Within HISS, Fe13Ge3 (Pm-3m) is found to have a density of states within about 0.4 eV of the Fermi level of 0.323 states/eV per atom, a spin polarisation near the Fermi level of -31.52 % and a largest spin moment on one atom of 3.256 μB.
Within HSE06, a BaPdInGa(112̄0) slab (R3m, No. 160) (8.9-Å-thick slab) (remark: doubtful: it includes the strain energy of another functional's geometry) is found to have a surface energy of 0.62 J/m².
Within PET-MAD-S 1.6 (machine-learned potential), Cu3AgGe4P4S4 (R3m) is found to have an elastic constant C44 of 31.73 GPa, a highest zone-centre vibration of the computed cell of 398.4 cm⁻¹, an energy of mixing from CuGePS and AgGePS in the R3m structure of 13.81 meV/atom, a Poisson's ratio (Hill average) of 0.310, a longitudinal speed of sound in a polycrystal of 5.127 km/s and a transverse speed of sound in a polycrystal of 2.688 km/s.
Tantalum at the hafnium position in La₃HfBi₅ (P6₃/mcm, No. 193) (substitution level 1/4) was studied in r2SCAN, where its density of states within about 0.4 eV of the Fermi level equals 0.287 states/eV per atom.